First-principles data

PBEsol predicts that a (100) slab of tetragonal VCo3Ni4 [I4/mmm] (3.4 Å thick) has a surface energy of 2.79 J/m².
PBEsol predicts that a (010) slab of orthorhombic Ba5Ca [Amm2] (6.4 Å thick) has a work function of 2.45 eV.
PBEsol predicts that Rb2LiCdF6 [Fm-3m] has a longitudinal speed of sound in a polycrystal of 3.908 km/s, a transverse speed of sound in a polycrystal of 2.062 km/s and an elastic Debye temperature of 279.5 K.
r2SCAN+D3(BJ)-ATM predicts that a (100) slab of double perovskite Sr2CuOsO6 (10.7 Å thick) has an electron affinity of 4.67 eV.
SevenNet-0 (machine-learned potential) predicts that a neutral missing Ca atom (v_{Ca}) in tetragonal CaFeB [P4/nmm] (24-atom simulation cell, with respect to the elemental phases) has a formation energy of 1.83 eV.
r2SCAN predicts that a (001) film of ZrNb2Mo2 (~9 Å thick, indexed on the ordered crystal's axes, outermost Mo replaced by Cr) has a calculated band gap of 0.00 eV.
HSE12s+SOC predicts that a (100) slab of tetragonal WMoCr [P4/nmm] (7.6 Å thick) has a density of states within about 0.2 eV of the Fermi level of 0.642 states/eV per atom.
GW (G₀W₀@r2SCAN) gives a Te-for-Se substitution (Te_{Se}) in tetragonal magnesium indium selenide [I-4] (1 out of 20) a calculated widest gap near the Fermi level of 2.377 eV and a calculated gap between filled and empty levels of 2.377 eV.
MACE-MPA-0 (machine-learned potential) gives the (010) surface of Ca2Zn3Al [Cm] (8.9 Å film) a surface energy of 0.85 J/m².
r2SCAN+D3(BJ) predicts that a Sb-for-Se substitution (Sb_{Se}) (site 4 of 5) in trigonal ordered HfS0.75Se1.25 [P3m1] (1 out of 20) has a substitution energy of 2.80 eV.
SevenNet-l3i5 (machine-learned potential) gives monoclinic CaRuPb2O6 [P2_1/c] a volume of 14.3 Å³ per atom.
r2SCAN gives a (001) slab of tetragonal FePt2 [I4_1/amd] (23.0 Å thick) a density of states within about 0.2 eV of the Fermi level of 0.704 states/eV per atom, a spin polarisation near the Fermi level of -35.91 % and a largest spin moment on one atom of 3.605 μB.
mBEEF gives rock-salt HfC [Fm-3m] a density of states within about 0.4 eV of the Fermi level of 0.122 states/eV per atom.
HSE06 predicts that a neutral Sn vacancy in Au3InSnBi [R3] (24-atom cell, from the pure elements) (remark: doubtful: it includes the strain energy of another functional's geometry) has a formation energy of 0.28 eV.
TM predicts that Zr2Ti3Si4 [P21/c] (remark: doubtful: it includes the strain energy of another functional's geometry) has a formation energy of -1.06 eV per atom.
As measured, La2SiO5 (P21/c) has an optical gap of 4.94 eV (undoped, indirect-allowed Tauc plot, diffuse reflectance). AM05 predicts that a Sr-for-La substitution (Sr_{La}) (7-fold site) in monoclinic lanthanum oxyorthosilicate [P2_1/c] (1 out of 8) has a calculated widest gap near the Fermi level of 4.436 eV and a calculated gap between filled and empty levels of 0.146 eV.